Simulation summary

| Crystal | Case | Theory | Remark | Result |
|---|---|---|---|---|
| O vacancy decorated with 2 H near the interface of amorphous SiO2 on amorphous InGaZnO4 (model no. 2) | distance from interface 1 into the amorphous InGaZnO4: 1.2 Å | HISS | one site in one model; the defect moves or rebonds away from this site; an unsure charge correction; a lower structure may be missing; the passivant doesn't stay bonded at the defect; includes a wider rearrangement of the stack; not checked against measurements | binding energy of 2 H relative to free atoms (positive = bound), in charge state +2 before and after 1.82 eV |
| O vacancy decorated with 2 H atoms near the amorphous Al2O3/amorphous SiO2 interface | distance from interface 1 into the amorphous SiO2: 1.7 Å | hybrid DFT (HSE06) | one site in one model; not checked against measurements | binding energy of 2 H relative to free atoms (positive = bound), in charge state +2 before and after 5.88 eV; binding energy of 2 H relative to free atoms (positive = bound), in charge state +1 before and after 3.42 eV; binding energy of 2 H relative to free atoms (positive = bound), in charge state 0 before and after 3.84 eV; total detachment energy of 2 H to free atoms, Fermi level at midgap of amorphous Al2O3 5.86 eV; total binding energy with respect to 2 isolated H atoms (positive = stable), Fermi level at the a-Al2O3 conduction band edge 3.84 eV |